Calculated properties

MnRh2Te4 (Fd-3m) | r2SCAN+rVV10 | Mn 3d PDOS per atom integrated over occupied states 5.5 | occupied Mn 3d band center relative to the valence band maximum -3.21 eV | Rh 4d PDOS per atom integrated over occupied states 8.3 | occupied Rh 4d band center relative to the valence band maximum -2.50 eV | Te 5s PDOS per atom integrated over occupied states 1.8 | occupied Te 5s band center relative to the valence band maximum -11.44 eV
ordered Cs0.5Rb0.25K0.25F (P2/m) | DFT-r2SCAN | F 2p PDOS per atom integrated over occupied states 5.8 | occupied F 2p band center relative to the valence band maximum -0.44 eV
NiRh3Ir (P-1) | DFT-r2SCAN | Ni 3d PDOS per atom integrated over occupied states 8.7 | mean energy of the filled nickel 3d states measured from the Fermi level -2.11 eV | Rh 4d PDOS per atom integrated over occupied states 8.2 | mean energy of the filled rhodium 4d states measured from the Fermi level -3.18 eV | Ir 5d PDOS per atom integrated over occupied states 7.8 | mean energy of the filled iridium 5d states measured from the Fermi level -3.70 eV
ErYCu2O4 (P-3m1) | DFT-r2SCAN | Er 5d PDOS per atom integrated over occupied states 1.2 | occupied Er 5d band center relative to the valence band maximum -3.93 eV | Y 4d PDOS per atom integrated over occupied states 1.2 | occupied Y 4d band center relative to the valence band maximum -3.86 eV | Cu 3d PDOS per atom integrated over occupied states 9.6 | occupied Cu 3d band center relative to the valence band maximum -1.03 eV
Fe5Ge3 (C2/c) | DFT-r2SCAN | Fe 3d PDOS per atom integrated over occupied states 6.8 | mean energy of the filled iron 3d states measured from the Fermi level -2.86 eV | Ge 4s PDOS per atom integrated over occupied states 1.5 | mean energy of the filled germanium 4s states measured from the Fermi level -9.57 eV | Ge 4p PDOS per atom integrated over occupied states 3.1 | mean energy of the filled germanium 4p states measured from the Fermi level -4.26 eV
C9H11Cl3N2O5 (P-1) | r2SCAN+rVV10 | N 2p PDOS per atom integrated over occupied states 2.9 | occupied N 2p band center relative to the valence band maximum -7.19 eV | Cl 3p PDOS per atom integrated over occupied states 5.0 | occupied Cl 3p band center relative to the valence band maximum -2.60 eV
Sr(BrO3)2·H2O (C2/c) | DFT-r2SCAN | H 1s PDOS per atom integrated over occupied states 0.4 | occupied H 1s band center relative to the valence band maximum -6.28 eV | Br 4p PDOS per atom integrated over occupied states 2.4 | occupied Br 4p band center relative to the valence band maximum -5.81 eV | O 2p PDOS per atom integrated over occupied states 4.8 | occupied O 2p band center relative to the valence band maximum -2.15 eV
RbAgSrI4 (P21/m) | r2SCAN+rVV10 | Rb 4p PDOS per atom integrated over occupied states 6.0 | occupied Rb 4p band center relative to the valence band maximum -10.49 eV | Ag 4d PDOS per atom integrated over occupied states 9.9 | occupied Ag 4d band center relative to the valence band maximum -2.83 eV | I 5p PDOS per atom integrated over occupied states 5.6 | occupied I 5p band center relative to the valence band maximum -1.68 eV